Calculated properties

Al₃O₃N glass, reaction Al-N + H2O → Al-OH + H-N of one molecule with one Al-N bond, single site chosen for low TS energy, bond length: 1.87 Å, attacked Al coordination: 2 O + 2 N, leaving N coordination: 4 Al, angles to the bond at that N: 82°, 110°, 156°
functional: r2SCAN on r2SCAN+rVV10 geometries
remark: the same calculation in r2SCAN+rVV10 missed its lab check on reaction energies; a learned potential made the glass; other bonds change too; the search is unsure in glasses with a metal
reaction energy relative to the gas-phase molecule and the pristine glass (negative = exothermic): -0.10 eV

amorphous HfO2 with 6.7 OH per nm², reaction OH* + BuSH → SBu* + H2O (BuSH = butanethiol), 1.19 nm² cell
functional: rev-vdW-DF2//r2SCAN+rVV10
remark: not checked against measurements; one patch of a glass that a learned potential made
ΔE, separated reactants → adsorbed products: -0.47 eV
reaction energy between isolated reactants and isolated products: 0.90 eV
byproduct desorption energy, E_des: 1.37 eV

reaction Ti(N(CH3)2)3(NH2)(Cp)* → Ti(N(CH3)2)3(Cp)* + NH2* on N/Ti-terminated TiN(100)
functional: RPBE//rev-vdW-DF2
remark: this method puts whole depositions too far uphill
reaction energy with each species adsorbed separately: -0.89 eV

MoO₂Cl* → MoOCl* + O* on Mo(110)
functional: optB88-vdW//rev-vdW-DF2
remark: this method puts whole depositions too far uphill
reaction energy with each species adsorbed separately: -0.64 eV

decomposition of adsorbed CCHCHCHCC to adsorbed CHCHCHCC and adsorbed atomic carbon over the Mo/N-terminated (001) surface of β-Mo₂N
functional: r2SCAN+rVV10//rev-vdW-DF2
remark: not checked against measurements
reaction energy with each species adsorbed separately: -0.79 eV

NH₂/NH-terminated amorphous Si₃N₄ (4.3 NH₂/nm², 4.3 NH/nm²), reaction N-H* + ZrCp(NMe2)3 → N-Zr(NMe2)3* + CpH (ZrCp(NMe2)3 = (cyclopentadienyl)tris(dimethylamido)zirconium), 1.16 nm² supercell
functional: rev-vdW-DF2//r2SCAN+rVV10
remark: not checked against measurements; includes a surface proton's move; its edge-sharing tetrahedra may be unusually reactive; one patch of a glass that a learned potential made; the slab has a lower form
ΔE, separated reactants → adsorbed products: -0.54 eV
reaction energy between isolated reactants and isolated products: -0.08 eV
byproduct desorption energy, E_des: 0.46 eV

amorphous Al2O3 with 7.2 OH per nm², reaction [C2H5O]* + Mo(NtBu)2(NMe2)2 → NMe2* + [C2H5O]Mo(NtBu)2(NMe2) (Mo(NtBu)2(NMe2)2 = bis(tert-butylimido)bis(dimethylamido)molybdenum) at a full inhibitor layer of ethanol (bound by EtOH + OH* → C2H5O* + H2O; 5.4 per nm²), 1.11 nm² cell
functional: optB88-vdW//r2SCAN+rVV10
remark: not checked against measurements; in the adsorbed product the ligand only bridges to the surface; one patch of a glass that a learned potential made; the slab has a lower form
ΔE, separated reactants → adsorbed products: 0.33 eV

dried a-SiO₂ with strained, exposed Si sites and 1.4 free OH/nm², reaction O-H* + RuO4 → O-RuO3(OH)*, 1.45 nm² supercell
functional: r2SCAN+rVV10
remark: not checked against measurements; one patch of a glass that a learned potential made; the slab has a lower form
ΔE, separated reactants → adsorbed products: 0.38 eV